| formula | case | method | remark | abs. face-to-face vacuum-level offset [eV] | ionization potential change ΔI compared with the bare slab (bulk valence band top to vacuum level, both faces averaged) [eV] |
|---|---|---|---|---|---|
| vacuum-separated Hf0.5Zr0.5O2 (100) slab containing 6 cation layers and constructed from the monoclinic structure (space group P21/c) | Hf and Zr in alternate planes, with 1 HCl taken up on each face per 27 Å² cell | r2SCAN+rVV10 | not checked against measurements; sensitive to the arrangement of H | 0.04 | 0.86 |
| vacuum-separated HfO2 (111) slab containing 2 cation layers and constructed from the monoclinic structure (space group P21/c) | with 4 H2O taken up on each face per 49 Å² cell | r2SCAN+rVV10 | not checked against measurements; sensitive to the arrangement of H | 0.01 | -0.94 |